First-principles data

With ωB97M-V/SMD//B3LYP-D4 with no outer waters, we obtain for the aqueous equilibrium [Sb(OH)6]⁻ + C2H2O4 ⇌ [Sb(C2O4)(OH)4]⁻ + 2 H2O (ligand, in any protonation state: oxalate) (remark: not checked against measurements, and ωB97M-V/SMD's mean absolute error on binding constants is 9.3 log units) a log_10 K (25 °C) of 11.6 and a standard-state reaction Gibbs free energy (25 °C) of -65.9 kJ mol⁻¹.
Calculations on the solution-phase reaction C6H5NO2 + [TiO(OH)4]²⁻ → H2O + [TiO(C6H4NO2)(OH)3]²⁻ (solvent: water) (ligand, in any protonation state: picolinate) with ωB97M-V/SMD//B3LYP-D4 with no outer waters (remark: not checked against measurements, and ωB97M-V/SMD's mean absolute error on binding constants is 9.3 log units) yield a log_10 K (25 °C) of 8.9 and a standard-state reaction Gibbs free energy (25 °C) of -51.0 kJ mol⁻¹.
With DLPNO-CCSD(T)/CBS//B3LYP-D4 plus ωB97M-V/SMD solvation with no outer waters, we obtain for the aqueous complexation reaction [Ge(C2O4)(OH)4]²⁻ + C2H2O4 = [Ge(C2O4)2(OH)2]²⁻ + 2 H2O (ligand, in any protonation state: oxalate) (remark: not checked against measurements, and ωB97M-V/SMD's mean absolute error on binding constants is 9.3 log units) a log_10 K (25 °C) of 17.8.
With ωB97M-V/SMD//B3LYP-D4 with 12 explicit outer waters, we obtain for the complexation of aqueous Zr(OH)4(H2O)2 by C4H7NO4 to form Zr(C4H5NO4)(OH)2(H2O)2 plus 2 H2O (ligand, in any protonation state: iminodiacetate) (remark: not checked against measurements, and ωB97M-V/SMD's mean absolute error on binding constants is 2.5 log units) a log_10 K (25 °C) of 11.4 and a standard-state reaction Gibbs free energy (25 °C) of -65.3 kJ mol⁻¹.
With r2SCAN-D4/SMD//B3LYP-D4 with 12 explicit outer waters, we obtain for the complexation of aqueous Zr(OH)4(H2O)2 by C6H13NO4 to form Zr(C6H10NO4)(OH)(H2O)2 plus 3 H2O (ligand, in any protonation state: bicinate) (remark: not checked against measurements, and ωB97M-V/SMD's mean absolute error on binding constants is 2.5 log units) a log_10 K (25 °C) of 7.8.
With ωB97M-V/SMD//B3LYP-D4 with no outer waters, we obtain for the ligand-exchange equilibrium [Hf(OH)2(H2O)6]²⁺ + C6H5NO2 ⇌ [Hf(C6H4NO2)(OH)(H2O)5]²⁺ + 2 H2O in water (ligand, in any protonation state: picolinate) (remark: not checked against measurements, and ωB97M-V/SMD's mean absolute error on binding constants is 9.3 log units) a log_10 K (25 °C) of 7.5 and a standard-state reaction Gibbs free energy (25 °C) of -42.6 kJ mol⁻¹.